According to HSE06 + spin-orbit coupling, the interface of Zn0.4375Mg0.5625Se0.3125Te0.6875 with InAs0.25P0.4375Sb0.3125 grown on GaSb(110) has a theoretical bandgap of InAs0.25P0.4375Sb0.3125 of 0.413 eV.